Relaxed structures from a DFT study of Lu on Hf's site next to interstitial Li in HfO2 (P21/c)

They can include metastable forms, forms that only their symmetry keeps from distorting, and reference structures, such as a clean host or a free molecule. Many lattices were held, and may come from another functional. Learned potentials proposed many of the starting structures, and made any amorphous part.

A supercell with the defect (47 Hf, 1 Li, 1 Lu and 96 O atoms, charge +1, net moment 1 μB), relaxed in HSE06:
145
Lattice="-4.2489 10.3633 -5.2169 4.2489 10.3633 5.2169 11.0918 -5.1816 -5.2374" pbc="T T T"
Hf 7.728 5.401 -8.93
O 6.161 6.524 -7.953
O 6.65 3.845 -7.734
O 6.654 9.028 -7.735
O 8.476 0.886 -7.054
O 3.356 6.036 -7.015
O 8.46 6.044 -7.04
O 8.481 11.238 -7.047
Hf 5.097 10.153 -6.763
Hf 5.095 4.971 -6.747
Hf 7.29 2.372 -6.311
Hf 2.224 7.581 -6.292
Hf 7.298 7.558 -6.317
O 9 -1.745 -6.098
O 3.949 3.439 -6.042
O 9.008 3.447 -6.035
O -1.185 8.64 -6.037
O 9.03 8.633 -6.034
O 3.93 8.652 -6.022
O 10.853 1.252 -5.361
O 5.75 11.616 -5.35
O 10.852 11.633 -5.356
O 10.843 -3.918 -5.337
O 5.739 1.237 -5.335
O 5.736 6.441 -5.336
O 10.782 6.407 -5.347
O 0.635 6.486 -5.329
O 0.632 11.628 -5.317
O 6.225 3.926 -5.11
O 1.122 9.131 -5.102
O 6.234 9.11 -5.113
O 8.044 1.712 -4.432
O 2.944 6.923 -4.412
O 8.03 6.906 -4.419
O -2.186 12.089 -4.413
O 2.947 12.074 -4.426
O 8.057 12.081 -4.432
Hf 9.775 -2.374 -4.162
Hf 9.757 2.792 -4.155
Hf 4.666 13.154 -4.153
Hf 9.763 13.184 -4.159
Hf 4.655 2.809 -4.133
Hf -0.445 8.004 -4.138
Hf 4.665 7.994 -4.132
Hf 9.739 7.972 -4.144
Hf -0.471 13.174 -4.141
Hf 6.877 0.216 -3.692
Hf 11.984 0.217 -3.721
Hf 1.771 5.407 -3.7
Hf 6.867 5.392 -3.695
Hf 11.956 5.357 -3.706
Hf 1.769 10.59 -3.689
Hf 6.888 10.577 -3.708
Hf 11.977 10.657 -3.731
Hf 6.882 15.724 -3.686
O 8.593 -0.877 -3.436
O 3.49 4.325 -3.425
O 8.587 4.302 -3.421
O -1.639 9.5 -3.42
O 3.479 9.502 -3.401
O 8.621 9.492 -3.415
O 3.488 14.655 -3.384
O 8.599 14.678 -3.42
Li 12.684 8.09 -3.053
O 5.315 1.336 -2.721
O 10.422 1.331 -2.745
O 0.193 6.525 -2.729
O 5.313 6.522 -2.721
O 10.397 6.503 -2.705
O 0.179 11.682 -2.709
O 5.338 11.696 -2.747
O 10.409 11.695 -2.736
O 5.313 16.881 -2.713
O 5.793 -1.339 -2.499
O 5.785 3.848 -2.497
O 10.895 3.84 -2.514
O 0.719 3.888 -2.468
O 0.677 9.039 -2.495
O 5.799 9.027 -2.498
O 10.973 8.976 -2.518
O 0.646 14.191 -2.496
O 5.809 14.204 -2.54
O 12.736 6.138 -1.863
O 2.544 0.882 -1.804
O 7.623 0.871 -1.82
O 7.609 6.04 -1.803
O 2.518 6.073 -1.818
O 7.641 11.213 -1.813
O 2.541 11.325 -1.795
O 2.512 16.382 -1.769
Hf 4.314 15.422 -1.569
Hf 4.237 -0.204 -1.519
Hf 9.317 4.947 -1.54
Hf -0.89 4.975 -1.542
Hf 4.221 4.972 -1.528
Hf -0.93 10.117 -1.533
Hf 4.244 10.138 -1.531
Hf 9.346 10.138 -1.538
Hf -0.905 15.334 -1.528
Hf 1.337 2.374 -1.084
Hf 6.439 2.374 -1.086
Hf 11.559 2.376 -1.101
Hf 6.44 7.547 -1.08
Hf 1.332 7.559 -1.087
Hf 1.197 12.686 -1.09
Hf 6.484 12.737 -1.111
Hf 1.336 17.935 -1.09
Hf 11.466 7.517 -0.974
O 2.973 13.862 -0.905
O 3.052 3.468 -0.799
O 8.154 3.454 -0.803
O 13.257 3.489 -0.814
O 8.174 8.622 -0.805
O 3.038 8.673 -0.793
O 4.954 11.57 -0.167
O 4.875 6.433 -0.109
O 9.951 6.399 -0.072
O 5.414 14.363 0
O 0.218 3.927 0.109
O 5.362 3.924 0.119
O 10.475 3.914 0.088
O 0.228 9.093 0.109
O 5.362 9.084 0.115
O 10.46 9.09 0.114
O 0.247 14.286 0.122
O 0.24 19.478 0.102
O 2.07 6.905 0.797
O 7.177 6.891 0.826
O 12.293 6.887 0.812
O 1.956 12.113 0.807
O 7.176 12.111 0.808
O 2.065 17.311 0.802
Hf 3.789 7.988 1.084
Hf 8.878 7.991 1.095
Lu 3.936 13.114 1.061
Hf 6.004 5.377 1.536
Hf 6.033 10.566 1.53
O 2.607 4.317 1.805
O 2.604 9.502 1.812
O 7.739 9.499 1.804
O 2.585 14.713 1.761
O 4.459 6.506 2.499
O 4.503 11.634 2.556
O 4.917 9.016 2.716
Hf 3.358 10.167 3.686
